Formula; Symmetry; Case; Functional; Remark; Result
rhombohedral Fe3SnGe; R-3m; 120-degree spin ordering; DFT (PBEsol); -; "DOS near E_F (about ±0.2 eV) 1.342 states/eV per atom; largest local magnetic moment (spin contribution) 1.540 μB; energy referenced to the calculation started from parallel spins 223.2 meV per Fe atom"
1T-titanium diselenide; P-3m1; uniaxial [11-20] strain of +1.5%, laterally clamped; DFT (LDA); -; "DOS near E_F (about ±0.2 eV) 0.324 states/eV per atom; average Fermi velocity 3.953 10⁵ m/s; elastic strain energy 1.733 meV/atom; uniaxial stress (tension positive) 1.835 GPa"
orthorhombic TaVGe; Imma; -2.4% uniaxial strain parallel to [100]; MS0; -; DOS near E_F (about ±0.2 eV) 0.625 states/eV per atom
cubic Re3Ir; Pm-3m; (001)-plane biaxial strain: -1%; DFT (LDA); -; "DOS near E_F (about ±0.2 eV) 0.720 states/eV per atom; average Fermi velocity 5.685 10⁵ m/s"
trigonal Hf2VSSe5; P3m1; -; r2SCAN+SOC; -; "DOS near E_F (about ±0.2 eV) 0.249 states/eV per atom; largest local magnetic moment (spin contribution) 1.477 μB; magnitude of the largest atomic orbital magnetic moment 0.030 μB"
monoclinic TaCo; P21/m; -; r2SCAN+rVV10; -; "DOS near E_F (about ±0.2 eV) 0.418 states/eV per atom; average Fermi velocity 2.990 10⁵ m/s"
Cr3Si-type Mo3Al; -; (111)-plane biaxial strain: +1.5%; DFT (PBEsol); doubtful: the average over energy may be far from the value at the Fermi level itself, and can even change the other way; DOS near E_F (about ±0.2 eV) 0.454 states/eV per atom
Mo3Co2NiSi3; P3m1; -; r2SCAN+rVV10; -; DOS near E_F (about ±0.2 eV) 0.533 states/eV per atom
hexagonal BaRh3Zn2; P6/mmm; biaxially strained by -3.6% in the (0001) plane, cell otherwise fixed; r2SCAN+SOC; doubtful: the average over energy may be far from the value at the Fermi level itself, and can even change the other way; DOS near E_F (about ±0.2 eV) 0.875 states/eV per atom
tetragonal KScRu2O6; P4/mmm; at p = 12 GPa; DFT (PBEsol); -; DOS near E_F (about ±0.2 eV) 0.572 states/eV per atom
cubic VWFe4; F-43m; -; SCAN; -; "DOS near E_F (about ±0.2 eV) 0.726 states/eV per atom; spin polarization near the Fermi level -0.18 %; largest local magnetic moment (spin contribution) 2.234 μB"
SnGePb6; Pmm2; at 1 GPa; DFT (PBEsol); -; DOS near E_F (about ±0.2 eV) 0.261 states/eV per atom
RuO2; P42/mnm; +4.5% shear strain between [100] and [001]; DFT (r2SCAN); -; "DOS near E_F (about ±0.2 eV) 0.510 states/eV per atom; elastic strain energy 8.012 meV/atom; stress in shear 5.471 GPa"
tetragonal TaMoCo5Ni; P4/mmm; -; r2SCAN-L; -; "DOS near E_F (about ±0.2 eV) 0.457 states/eV per atom; spin polarization near the Fermi level -44.34 %; largest local magnetic moment (spin contribution) 0.442 μB"
hexagonal Cu6AlSn; P-6m2; -; DFT (LDA); -; DOS near E_F (about ±0.2 eV) 0.313 states/eV per atom
tetragonal YNiIn5; P4/mmm; -; DFT (LDA); -; DOS near E_F (about ±0.2 eV) 0.464 states/eV per atom